First-principles data

1. Ca2SnSbN in P4/mmm, no. 123: r²SCAN average Bader volume of Ca 13.7 Å³, average Bader volume of Sn 26.0 Å³, average Bader volume of Sb 42.4 Å³, average Bader volume of N 16.2 Å³
2. RbOsCl2F6 in Pmmn, no. 59: r2SCAN+rVV10 average Bader volume of Rb 26.2 Å³, average Bader volume of Os 10.5 Å³, average Bader volume of Cl 28.1 Å³, average Bader volume of F 16.4 Å³
3. MnGa in I4/mmm, no. 139: r²SCAN wavelength of the dip in reflectivity 440 nm, reflectivity at the dip 49 %
4. CaAu2F8 in I422, no. 97: r2SCAN shifted to the HSE06 gap photon energy hν at the 1 per micron onset of direct absorption 4.53 eV, calculated energy difference ΔE (absorption onset minus band gap) 0.34 eV, photon energy hν at the 10 per micron onset of direct absorption 6.64 eV, absorption coefficient at 589 nm from direct transitions 0.00 per μm, ideal solar cell efficiency η (thickness L = 0.5 μm, direct absorption) 0.0 %
5. Pu2TcPt3Si4 in P-4m2, no. 115: r²SCAN atomic volume 17 Å3/atom
6. (NH4)3Ta2(NH)3Cl7 in Cmcm, no. 63: r2SCAN+rVV10 shifted to the HSE06 gap photon energy hν at the 1 per micron onset of direct absorption 3.36 eV, calculated energy difference ΔE (absorption onset minus band gap) 0.04 eV, photon energy hν at the 10 per micron onset of direct absorption 3.73 eV, absorption coefficient at 589 nm from direct transitions 0.00 per μm, ideal solar cell efficiency η (thickness L = 0.5 μm, direct absorption) 1.9 %
7. YNi4Zn2 in I4/mmm, no. 139: r²SCAN N(E_F) 0.66 per eV per atom
8. C14H8CuN8 in Cc: r2SCAN+rVV10 formation energy 0.1 eV per atom